Simulation summary

Ti3HfP2 [I4mm, no. 107] was studied in optB88-vdW, where its DOS within ~0.2 eV of EF equals 0.587 states/eV per atom.

Ta6CAs5 [Amm2, no. 38] was studied in PET-MAD-S 1.6 (machine-learned potential) (remark: without LO-TO splitting), where its ω_max(Γ) equals 558 cm⁻¹.

TiNi5 [F-43m] was studied in SevenNet-l3i5 (machine-learned potential), where its atomic volume equals 12 Å^3/atom.

Within PBEsol, CdMg3CsP3 [Pmm2, no. 25] is found to have a heat of formation of -0.6 eV/atom.

Pt5Ag [P4/mmm] (+0.8% biaxial strain in the (100) plane) was studied in r²SCAN, where its cell length c equals 12.19 Å, its mass per unit volume equals 19.09 g/cc, its mean NN distance equals 2.759 Å, its distance from platinum to the closest atom in its first coordination shell equals 2.759 Å, its largest Pt–ligand distance in the first coordination shell equals 2.902 Å and its strain along the (100) plane normal equals -0.767 %.

Within PBEsol, Re3V3Sb2 [R32, no. 155] is found to have a DOS within ~0.2 eV of EF of 0.781 states/eV per atom.

GaB2NP2 [P3m1] was studied in r²SCAN, where its single-crystal elastic constant C13 equals 52.57 GPa, its single-crystal elastic constant C33 equals 418.9 GPa, its single-crystal elastic constant C44 equals 116.5 GPa, its ν_VRH equals 0.175, its Vickers hardness (empirical model) equals 21.31 GPa and its polycrystalline P-wave velocity equals 9.541 km/s.

BiTe2Br4 [P-1, no. 2] was studied in r2SCAN+D3(BJ), where its heat of formation equals -0.7 eV/atom.